ordered Ga0.5Al0.5BN2 in No. 1 (P1 order with 54% unlike pairs) was studied in PW91, where its ΔEf equals -1.0 eV per atom.

ordered Ge0.5Si0.5S2 in No. 82 was studied in LAK (remark: doubtful: it includes the strain energy of another functional's geometry), where its ΔEf equals -0.6 eV per atom.

Within DFT (LDA), GaAl3N4 in Pmc21 (Pmc21 order with 33% unlike pairs) (remark: doubtful: it includes the strain energy of another functional's geometry) is found to have a ΔEf of -1.5 eV per atom.

HfV3O8 in No. 8 was studied in DFT (PBEsol), where its ΔEf equals -2.7 eV per atom.

In the lab, Ge3N4 (phase not stated) shows a formation enthalpy of -67 kJ/mol (298 K). beta-trigermanium tetranitride in No. 176 (started as P63/m) was studied in DFT (PBE) (remark: doubtful), where its ΔEf equals 0.0 eV per atom.

Within DFT (PBE), Cr2SiP4 in No. 62 is found to have a ΔEf of -0.3 eV per atom.

Cr3TaCN3 in No. 156 was studied in DFT (PBEsol), where its ΔEf equals -0.6 eV per atom.

Within DFT (LDA), ZrTaCu2 in No. 99 (remark: doubtful: it includes the strain energy of another functional's geometry) is found to have a ΔEf of 0.1 eV per atom.